Calculated properties

1. NbSnAs (space group P4/nmm), on the lattice of NbGeAs: vdW-DF-C09 D(E) averaged from about 0.2 eV below to about 0.2 eV above E_F 0.293 states/eV per atom
2. monoclinic ordered PtCoGe₀.₅Si₁.₅ (space group Pm), +5.4% shear strain between [001] and [010]: r²SCAN D(E) averaged from about 0.2 eV below to about 0.2 eV above E_F 0.208 states/eV per atom, energy relative to the unstrained structure 14.63 meV atom⁻¹, stress in shear 6.341 GPa
3. tetragonal HfNi₂Si₂ (space group I4/mmm), +1% uniaxial strain along [110]: GGA-PBEsol D(E) averaged from about 0.2 eV below to about 0.2 eV above E_F 0.511 states/eV per atom, energy relative to the unstrained structure 0.710 meV atom⁻¹, applied uniaxial stress (σ > 0 for tension) 1.889 GPa
4. NiAgIr3 (space group Cm): r²SCAN D(E) averaged from about 0.2 eV below to about 0.2 eV above E_F 1.214 states/eV per atom
5. trigonal Ti₃Se₄Te₂ (space group P3m1), at 3 GPa: LDA D(E) averaged from about 0.2 eV below to about 0.2 eV above E_F 0.584 states/eV per atom
6. tetragonal Mo₃Cr₂ (space group P4/mmm), +1.2% uniaxial strain along [001]: OFR2 D(E) averaged from about 0.2 eV below to about 0.2 eV above E_F 0.613 states/eV per atom, energy relative to the unstrained structure 2.295 meV atom⁻¹, applied uniaxial stress (σ > 0 for tension) 4.514 GPa
7. CaScSb2 (space group I4/mmm), +3.6% biaxial strain in the (001) plane, other dimensions held: rev-vdW-DF2 D(E) averaged from about 0.2 eV below to about 0.2 eV above E_F 0.720 states/eV per atom
8. rhombohedral HfV₄CN₄ (space group R3m): GGA-PBEsol D(E) averaged from about 0.2 eV below to about 0.2 eV above E_F 0.624 states/eV per atom
9. orthorhombic HfZr₅GaSb₂ (space group Amm2), -3% biaxial strain in the (001) plane: LDA D(E) averaged from about 0.2 eV below to about 0.2 eV above E_F 0.347 states/eV per atom
10. tetragonal Ti₂Bi (space group I4/mmm), at 2 GPa: GGA-PBEsol D(E) averaged from about 0.2 eV below to about 0.2 eV above E_F 1.238 states/eV per atom
11. orthorhombic W₃CP (space group Cmcm): optB88-vdW D(E) averaged from about 0.2 eV below to about 0.2 eV above E_F 0.563 states/eV per atom
12. tetragonal LiFePb₂O₆ (space group I4/m): GGA-PBEsol D(E) averaged from about 0.2 eV below to about 0.2 eV above E_F 0.315 states/eV per atom, spin polarization near the Fermi level -20.93 %, largest local spin magnetic moment μ_spin 1.700 μB
13. rhombohedral Sc₂AlSe (space group R3m): MS1 D(E) averaged from about 0.2 eV below to about 0.2 eV above E_F 0.606 states/eV per atom, average Fermi velocity 3.213 10⁵ m/s
14. cubic CrIr₇ (space group Fm3̄m), +3% biaxial strain in the (111) plane: LDA D(E) averaged from about 0.2 eV below to about 0.2 eV above E_F 0.941 states/eV per atom, spin polarization near the Fermi level 11.47 %, largest local spin magnetic moment μ_spin 1.594 μB, magnetocrystalline anisotropy energy density (positive for an easy axis) 0.239 MJ/m³, m_L (most magnetic element) 0.070 μB, energy relative to the unstrained structure 59.05 meV atom⁻¹
15. A15 Nb₃Si (space group Pm3̄n), +2.4% uniaxial strain along [001]: HSE06 D(E) averaged from about 0.2 eV below to about 0.2 eV above E_F 0.730 states/eV per atom
16. orthorhombic V₄Au (space group Fmmm): GGA-PBEsol D(E) averaged from about 0.2 eV below to about 0.2 eV above E_F 1.116 states/eV per atom